With DFT (r2SCAN), we obtain for monoclinic Sc₂FeCoGa₄ (Pm) an electronic density of states at the Fermi level N(EF) of 0.43 per eV per atom.